First-principles data

W₇Cu (space group C2/m) by SevenNet-0 (machine-learned potential) => bulk modulus B 294 GPa
SrIn2O4 (space group Pnma), -1.6% biaxial strain in the (001) plane by rMS-RPBEl => calculated minimum direct band gap 2.424 eV [experimental value: unstrained SrIn2O4 (tunnel structure, Pnma): band gap = 3.6 eV]
SrLu₂Se₄ (space group Fd3̄m) by r²SCAN => εs 11.9
Cd6STe5 (space group C2/m) by HSE06 => calculated energy band gap 0.00 eV
Ca₄AsP₁₁ (space group P1), +2% (100) biaxial strain by DSH => calculated energy band gap 1.92 eV
In5N2P2As (space group R3m) by vdW-DF3-opt1 => volume 21.8 Å^3/atom
Zn₇S₂Se₃Te₂ (space group R3m) by PET-OMAD-S (machine-learned potential) => bulk modulus B 60 GPa
La₅YAu₄Cd₂ (space group I4mm) by AM05 => average DOS within approximately ±0.4 eV of the Fermi level 0.964 states/eV per atom
Pd5SnSe2 (space group I4/mmm), +3% biaxial strain in the (001) plane by HSE06+D3(BJ) => calculated energy band gap 0.00 eV
Zr2Rh2BiSb (space group P-4m2) by optB88-vdW => volume 21.7 Å^3/atom
NbPd₂ (space group Immm), external pressure of 6 GPa by r²SCAN => volume 15.2 Å^3/atom
Rb₂OsO₂F₄ (space group C2/m), +2.25% [010]/[100] shear strain by HSE06 => calculated minimum direct band gap 3.180 eV